crystal & space group & case & method & remark & isotropic hyperfine parameter a for ¹⁸³W [MHz] \\
\hline
HfZrO4 & Pc, no. 7 & (W(Hf)–La(Zr)) defect complex, polar orthorhombic phase, Hf and Zr in alternate (001) planes, charge -2, spin 3/2, about C1 symmetry, nucleus: W with 6 O at 2.05 to 2.21 Å, part of the defect and with the most spin & DD-PBE0 on HSE06 geometries & transition-metal guests' couplings missed their lab check; much of the isotropic part may be the PAW potential's error; the PAW potential made test molecules' isotropic parts too large; the orbital term is left out, and may be large; the isotropic part lacks core polarization & -128 \\